{"compound": "polar orthorhombic (Pca21) HfO2 with Y on 3.12% of the cation sites, Sc on 3.12% of the cation sites and compensating vacancies on 1.56% of the O sites", "system": "stress-free, one quasi-random Hf30YScO63 cell, single domain, axis 1 the long one and 3 along the polarization as counted from fluorite", "method": "DFT (LDA)", "remark": "not checked against measurements", "piezoelectric coefficient e33 [C/m²]": -1.35, "piezoelectric coefficient e31 [C/m²]": -1.07, "piezoelectric coefficient e32 [C/m²]": -1.23, "piezoelectric coefficient e15 [C/m²]": -0.12, "piezoelectric coefficient e24 [C/m²]": 0.70}
{"compound": "bare TiN(100) surface", "system": "reaction [C4H4N]* + Ru(tmm)(CO)3 → [C4H4N]Ru(tmm)(CO)2* + CO (Ru(tmm)(CO)3 = tricarbonyl(trimethylenemethane)ruthenium) at a full inhibitor layer of pyrrole (bound by pyrrole → C4H4N* + ½ H2; 3.9 per nm²), 1.78 nm² cell, gas at 10 Pa", "method": "transition-state theory on optB88-vdW//r2SCAN+rVV10", "remark": "not checked against measurements; a higher saddle may lie on the way; from a constrained structure, not a true saddle; other bonds change too; with estimated vibrations", "log10(k_−1/s⁻¹) for the reverse step at 250 °C": 3.2}
{"compound": "hexagonal ZrB2", "space_group": "P6/mmm, no. 191", "method": "DFT-r2SCAN", "mean Bader charge on zirconium [e]": 1.62, "mean Bader charge on boron [e]": -0.81}
{"compound": "zincblende GaN containing substitutional Be (2.08 at.%, cation basis) and O (2.08 at.%, anion basis)", "system": "stress-free, one quasi-random Ga47BeN47O cell", "method": "DFT-PBEsol", "remark": "not checked against measurements", "total energy difference with respect to the wurtzite phase [meV per formula unit]": 11.3}
{"compound": "gaseous trichlorooxovanadium (VOCl3)", "system": "O atom (bonded to V), isolated molecule", "method": "HSE06 ΔSCF on r2SCAN+rVV10 geometries", "remark": "its lab check passed, but lacked some of these elements", "vacuum-referenced O 1s core-level binding energy calibrated against one experimental peak [eV]": 538.59, "O 1s binding energy shift relative to O bonded to 2 H in gas-phase H2O [eV]": -1.31}
{"compound": "unsupported 5-cation-layer Hf0.5Zr0.5O2 (-111) slab cleaved from the monoclinic P21/c phase", "system": "Hf and Zr in alternate planes, with 5 H2O taken up on each face per 44 Å² cell", "method": "r2SCAN+rVV10", "remark": "not checked against measurements; some molecules are loosely bound and turn easily; sensitive to the arrangement of H", "cation interlayer distance d_1,2, counted from the higher-vacuum-level face [Å]": 3.144, "cation interlayer distance d_2,3, counted from the higher-vacuum-level face [Å]": 3.153, "cation interlayer distance d_3,4, counted from the higher-vacuum-level face [Å]": 3.155, "cation interlayer distance d_4,5, counted from the higher-vacuum-level face [Å]": 3.146}
{"compound": "Pt", "space_group": "Fm-3m", "system": "free-standing 4.07 nm thick (111) film, 18 atomic layers, 300 K, current along [10-1], by projection on atomic spheres", "method": "DFT-PBEsol", "fraction of the ballistic conductance carried by surface states (more than 75% of their weight within 5 Å of the surface) [%]": 3}
{"compound": "amorphous oxide with a metal composition of In:Ga:Zn = 2:1:2", "system": "O atom (neighbours Zn at 1.98 Å (which has 4 O), Zn at 2.07 Å (4 O), In at 2.16 Å (6 O), In at 2.18 Å (6 O); 2.74 Å from the defect) at an O vacancy holding one H (charge +1; as H on metal; the missing O was bonded to 2 Ga and 1 Zn; nearest metals Ga at 1.8 Å, Zn at 2.1 Å, Ga at 2.3 Å, Zn at 2.9 Å and In at 3.2 Å)", "method": "HSE06 ΔSCF on r2SCAN geometries", "remark": "not checked against measurements; a learned potential made the glass; without the cell's charged background, about 0.2 eV higher per unit of positive charge", "ΔBE(O 1s) relative to the O mean in the defect-free film [eV]": -0.27}
{"compound": "AlMe2(OiPr) adsorbed on fluorinated monoclinic HfO2(001), with 7.6 bridging F per nm²", "system": "coverage 0.95 per nm², intact", "method": "RPBE-D3//r2SCAN+rVV10", "remark": "not checked against measurements; one of several forms of this termination; counts from the monomer, though the vapour can be largely dimers; the surface is metastable, as it has a lower form", "adsorption energy (negative if bound) [eV]": -2.34}
{"compound": "Cl-terminated Si(100)-(2×1), one Cl per dimer atom", "system": "etch step (*Si)2(*SiCl)Si• + SF4(g) → (*Si)2(*SiCl)SiF + SF3(g) (the dangling bond taking F from SF4), 1.18 nm² cell", "method": "transition-state theory on rev-vdW-DF2//r2SCAN+rVV10", "remark": "r2SCAN+rVV10 missed its lab check on barriers; its electronic state is in doubt; semilocal DFT tends to lower or remove radicals' barriers", "log10 of the reaction rate per free site (s⁻¹) from the gas at 1 Torr and 25 °C": 4.1, "log10 of the reaction rate per free site (s⁻¹) from the gas at 1 Torr and 250 °C": 3.2, "log10 of the reaction rate per free site (s⁻¹) from the gas at 1 Torr and 600 °C": 2.9, "log10 k_ads→TS (s⁻¹) at 25 °C, adsorbed state as reactant": 11.2}
{"compound": "P21/c monoclinic HfO2 with 6.25% La and 6.25% Gd cation-site substitution and 3.12% compensating O-site vacancies", "system": "stress-free, one quasi-random Hf28La2Gd2O62 cell", "method": "r2SCAN+rVV10", "mean Born dynamical charge of La [e]": 4.26, "mean Born dynamical charge of Hf [e]": 5.09, "mean Born dynamical charge of Gd [e]": 4.02, "mean Born dynamical charge of O [e]": -2.57}
{"compound": "short-circuited Au(111)/wurtzite AlN(0001)/Au(111) capacitor", "system": "8 cation planes thick, fcc Au strained to fit the film, abrupt single-domain model", "method": "PBEsol on r2SCAN+rVV10 geometries", "remark": "the same calculation in HSE06 missed its lab check; the electrode is strained by up to 6.6%", "n-type Schottky barrier with polarisation pointing away from the interface [eV]": 3.54, "conduction-band offset from the electrode Fermi level (P toward the interface) [eV]": 2.49, "p-type SBH (polarization away from the interface) [eV]": 0.66, "p-type Schottky barrier with polarisation pointing towards the interface [eV]": 1.70}
{"compound": "bare CoSi2(111), ending in a Si-Co-Si trilayer", "system": "Si atom (bonded to 2 H and 2 N, and to Co of the surface) of intact adsorbed SiH2(NEt2)2, coverage 0.91 per nm²", "method": "RPBE ΔSCF on r2SCAN+rVV10 geometries", "remark": "not checked against measurements; partly dissociated, with a bond stretched by over 18%; at best metastable, as a reacted form is lower", "core-level Si 2p3/2 binding-energy shift (relative to Si bonded to 2 H and 2 N in gaseous SiH2(NEt2)2, after adding the adsorbate-free surface's work function) [eV]": -1.06}
{"compound": "amorphous oxide with a metal composition of In:Ga:Zn = 5:1:3", "system": "O atom (bonded to 1 In and 3 Zn; 3.79 Å from the defect) at interstitial H (charge -1; as a hydroxyl; nearest metals Zn at 2.4 Å, In at 2.6 Å, Zn at 2.6 Å, In at 2.7 Å and Zn at 2.9 Å)", "method": "DFT-r2SCAN", "remark": "not checked against measurements; a learned potential made the glass; it may ionize in a larger cell; metals trap two of the electrons, and in HSE06 such forms are almost never as stable as charge +1; includes a lasting rearrangement of the glass; without the cell's charged background, about 0.2 eV higher per unit of positive charge; with the core hole its sign may differ", "initial-state O 1s core-level binding energy shift relative to the O average in the defect-free film [eV]": -0.70, "initial-state oxygen 1s core-electron binding energy minus that of the same atom without the defect [eV]": -0.67}
{"compound": "bulk solid ZrF4", "space_group": "C2/c", "system": "etch reaction ZrF4(s) + C2H6(g) → ZrF3(C2H5)(g) + HF(g)", "method": "RPBE//r2SCAN+rVV10", "remark": "only r2SCAN+rVV10 has a lab check's verdict", "overall ΔE per removed atom [eV]": 2.80}
{"compound": "Ga on As's site near the interface of pseudomorphic Al0.25Ga0.75As on GaAs(001)", "system": "4.9 Å into the Al0.25Ga0.75As from interface 1, at a site bonded to 1 Al + 3 Ga", "method": "DFT-HSE06", "remark": "one site in one model", "net spin moment, q = +1 [μ_B]": 1, "shortest interatomic distance from the Ga atom to a bonded neighbor, Ga, charge state +1 [Å]": 2.39, "q_IAO(Ga), charge state +1 [e]": -0.11, "largest Hirshfeld-projected spin on any one atom, an Ga atom, charge state +1 [μ_B]": 0.28}
{"compound": "Ru(0001) with a terrace F coverage of 8.9 nm⁻²", "system": "etch step *RuOF2 + *F → RuOF3(g) (the Ru is an adatom, and takes F from the terrace), 1.01 nm² cell", "method": "rev-vdW-DF2//r2SCAN+rVV10", "remark": "not checked against measurements; the open-shell product is less sure", "maximum energy climb along the path through desorption, from any state to a later one [eV]": 3.27}
{"compound": "silicon dangling bond back-bonded to one silicon and two germanium atoms near the interface of HfO2/SiO2 on Si0.75Ge0.25(001) biaxially strained to match silicon", "system": "0.6 Å into the Si0.75Ge0.25 from interface 4, the lower (001) face of Si0.75Ge0.25 against SiO2, total charge 0, reaction: Si-F + H2O → Si-OH + HF", "method": "HISS + transition-state theory with a kT/h prefactor", "remark": "one path at one site in one model; not checked against measurements", "log₁₀ of the forward reaction rate (s⁻¹) including zero-point energy at 125 °C": -8.2, "log₁₀ of the forward reaction rate (s⁻¹) including zero-point energy at 400 °C": 0.7, "zero-point-corrected log10 of the reverse reaction rate in s⁻¹ at 125 °C": -4.3, "zero-point-corrected log10 of the reverse reaction rate in s⁻¹ at 400 °C": 3.0}
{"compound": "InGaZnO4", "space_group": "P2/m", "system": "Co on Ga's site, with its cations ordered, net spin 3 μB at charge +1 and 4 μB at charge 0", "method": "DFT-HSE06", "remark": "the spin is unsure; such values missed their lab check", "effective phonon energy ħΩ in charge state +1, along the +1/0 configuration coordinate [meV]": 41, "E(q = 0, R_eq of q = +1) − E(q = 0, R_eq of q = 0) [eV]": 1.02, "Huang–Rhys factor in charge state 0, starting from the geometry of charge state +1": 22, "effective phonon energy ħΩ in charge state 0, along the +1/0 configuration coordinate [meV]": 42, "full width at half maximum of the emission band at 0 K for electron capture at charge +1 [eV]": 0.56}
{"compound": "two-atom system of uncharged C and Se in free space", "system": "lowest electronic state found, relative to the separate atoms", "method": "scalar-relativistic Hartree-Fock", "remark": "not checked against measurements", "two-body interaction energy at 0.125 Å separation [eV]": 9691.9, "two-body interaction energy at 0.15 Å separation [eV]": 6982.2, "two-body interaction energy at 0.2 Å separation [eV]": 3983.8, "two-body interaction energy at 0.25 Å separation [eV]": 2522.2, "two-body interaction energy at 0.3 Å separation [eV]": 1725.6, "two-body interaction energy at 0.35 Å separation [eV]": 1208.6}
{"compound": "cubic AlOs", "space_group": "Pm-3m, no. 221", "system": "V_Os–B complex, B next to 7 Os and 1 Al, one Al atom moved from its own site to a site of Os", "method": "DFT-r2SCAN", "B vibrational energy ħω (lowest of three modes, frozen host lattice) [meV]": 26, "energy quantum of the second-highest of the three localised boron vibrations with the host held fixed [meV]": 26, "highest of the three localised-mode energies of boron (frozen host) [meV]": 50}
{"compound": "interstitial Cu atom in Si-rich hydrogenated amorphous silicon nitride (a-SiN:H) containing 13 at.% H", "system": "charge +1, Fermi level at mid-gap, mean over cells' lowest sites", "method": "r2SCAN+rVV10 on r2SCAN geometries", "remark": "not checked against measurements; the glass is a bond-switching model", "solution energy relative to bulk Cu [eV]": 1.61, "solution energy relative to a free Cu atom [eV]": -2.53}
{"compound": "diffusion of the Si self-interstitial along the coincidence interface of tetragonal WSi2(110) with Ti-terminated TiN(111)", "system": "matched at 4:9 surface cells, rotated by 0.2°, TiN strained by 1.2% and 0.4%", "method": "DFT-PBEsol", "remark": "the same calculation in r2SCAN missed its lab check; an idealized interface", "ΔE_seg (reference: same defect in bulk WSi2, negative = segregation favored) [eV]": -3.05}
{"compound": "monoclinic Ga2O3", "system": "Ni atom occupying a Ga lattice site, octahedral Ga site, charge -1, 2 unpaired electrons, no free-carrier scattering, 1e20 defects/cm³", "method": "r2SCAN + T-matrix and Boltzmann transport", "remark": "this method missed its lab check on dopants that give free carriers; leaves out scattering by the defect's spin or reorientation", "average defect scattering rate of 1.5 THz phonons from mass contrast alone [ns⁻¹]": 0.011, "average defect scattering rate of 2 THz phonons from mass contrast alone [ns⁻¹]": 0.039, "average defect scattering rate of 3 THz phonons from mass contrast alone [ns⁻¹]": 0.20, "average defect scattering rate of 4 THz phonons from mass contrast alone [ns⁻¹]": 1.6, "average defect scattering rate of 6 THz phonons from mass contrast alone [ns⁻¹]": 2.8}